First-principles data

tetragonal LiLuS$_{2}$ [I4$_{1}$/amd, #141] | HSE06 | energy of formation: -2.0 eV per atom
rhombohedral Y$_{3}$AlAs$_{4}$ [R3m, #160] | PBEsol | energy of formation: -0.8 eV per atom